{"compound": "BiGe₄Te₅", "space_group": "Immm", "method": "r2SCAN", "spin polarisation of the current, negative for the minority spin [%]": 0.00, "lowest plasma frequency of any direction [eV]": 3.67, "highest plasma frequency of any direction [eV]": 4.68, "resistivity times mean free path [10⁻¹⁶ Ω m²]": 23.9, "resistivity times mean free path, along the best axis [10⁻¹⁶ Ω m²]": 20.1, "resistivity times mean free path, along the worst axis [10⁻¹⁶ Ω m²]": 26.6}
{"compound": "Zn4TeSe2S", "space_group": "I-42m", "method": "HSE06", "computed band gap [eV]": 2.41}
{"compound": "potassium zinc sulfide (K₂ZnS₂)", "space_group": "Ibam", "method": "r2SCAN", "lattice thermal conductivity in its best direction at 300 K by the Boltzmann equation in r2SCAN [W/(m K)]": 2.32}
{"compound": "zirconium copper silicide (Zr₃Cu₄Si₄)", "space_group": "Immm", "method": "r2SCAN", "volume [Å³ per atom]": 14.8}
{"compound": "bismuth disulfide", "space_group": "C2/m", "method": "r2SCAN+D4", "magnetic moment [μB per atom]": 0.00}
{"compound": "intermetallic Hf₂Pd₃Zn", "space_group": "P3̄m1", "method": "r2SCAN", "computed band gap [eV]": 0.00}
{"compound": "SrYCu10", "space_group": "Pmmm", "method": "r2SCAN", "ratio of the second-greatest to the greatest of the three principal plasma energies": 0.62, "share of sunlight that a flat surface absorbs [%]": 28, "transmittance of daylight through a film 200 nm thick [%]": 0.00, "plasmonic quality −ε1/ε2 at 555 nm": 0.69, "reflectance at 555 nm [%]": 60, "contrast of the reflectance between polarisations at 555 nm [points]": 20}
{"compound": "triiron aluminide(110)", "space_group": "Fm3̄m", "method": "r2SCAN", "work function [eV]": 4.75}